| formula | space group | system | theory | remark | calculated band gap [eV] |
|---|---|---|---|---|---|
| Na2TiO3 | Cmc21 | - | HSE06 hybrid DFT | - | 5.78 |
| rhombohedral Ag₃TaTe₃Se | R3m | - | an optimally tuned hybrid with spin-orbit coupling | - | 2.18 |
| Nd4Si2O7Se3 | I41/amd | - | HSE06 hybrid DFT | 4f levels left out | 3.26 |
| ZnAl6GeP8 | Cm | - | r2SCAN meta-GGA | - | 0.88 |
| rhombohedral CaGeF₆ | R3̄ | - | an optimally tuned hybrid with spin-orbit coupling | - | 12.53 |
| triclinic CaY₆TcSi₈O₂₈ | P1 | - | r2SCAN meta-GGA | - | 2.29 |
| orthorhombic In₂Mo₃O₁₂ | - | - | HSE06 hybrid DFT | - | 5.63 |
| Cu5Sn4 | C2 | - | r2SCAN meta-GGA | - | 0.00 |
| Ba4Sr4Ca4H5F19 | P3m1 | - | HSE06 hybrid DFT | - | 4.91 |
| Gd2Mo3O12 | Ia-3d | - | r2SCAN meta-GGA | - | 4.28 |
| Zn16TiSi15N32 | P1 | - | r2SCANh | - | 4.64 |
| triclinic barium mercury platinum oxide Ba₁₆HgPt₇O₂₄ | P1̄ | nonmagnetic calculation | HSE06 hybrid DFT | - | 1.40 |
| KYH4 | R-3m | - | r2SCAN meta-GGA | - | 0.75 |
| rhombohedral AsS₃ | R32 | - | G0W0 with spin-orbit coupling | - | 3.73 |
| Sr11GdBi11Cu12MgS36 | Pm | - | HSE06 hybrid DFT | - | 2.23 |
| Mg3HgTe4 | P-43m | start: r²SCAN | GW (G₀W₀@r2SCAN) | - | 2.56 |
| orthorhombic ScAsS₃ | Pnma | - | HSE06 hybrid DFT | - | 1.49 |
| trigonal nickel vanadium oxide Ni₆V₂O₉ | P3̄1m | - | PBE0 | - | 3.63 |
| MgGaSiN3 | P21 | - | HSE06 hybrid DFT | - | 4.83 |
| Ru4SeS7 | R-3 | - | HSE06 hybrid DFT | - | 1.60 |
| cubic zinc rhodium oxide ZnRh₄O₈ | F4̄3m | nonmagnetic calculation | HSE06 hybrid DFT | - | 0.07 |
| NaTh2S3 | P-3m1 | - | r2SCAN meta-GGA | - | 0.00 |
| tetragonal calcium cobalt silicide CaCoSi | P4/nmm | - | r2SCAN+rVV10 | - | 0.00 |
| monoclinic aluminum tin oxide Al₆SnO₁₁ | C2/m | - | HSE06 hybrid DFT | - | 4.60 |
| rhombohedral barium scandium indium sulfide Ba₃Sc₈In₃S₁₆ | R3̄m | - | r2SCAN+rVV10 | - | 0.00 |
| orthorhombic cesium copper zirconium selenide CsCuZrSe₃ | Cmcm | - | r2SCAN meta-GGA | - | 0.53 |
| tetragonal barium molybdenum oxide BaMo₆O₁₂ | I4/m | - | HSE06 hybrid DFT | - | 1.51 |
| Mg11Cd6Zn12GeSe30 | P1 | - | HSEsol | - | 1.33 |
| trigonal GaPHF | P3̄m1 | - | HSE06 hybrid DFT | - | 2.90 |
| SrCa3 | Pm-3m | - | DFT (PBEsol) | - | 0.00 |
| trigonal NaB₃As | P3̄m1 | - | r2SCAN meta-GGA | - | 2.58 |
| cubic thallium yttrium oxide Tl₃YO₆ | Ia3̄ | - | HSE06 hybrid DFT | - | 1.54 |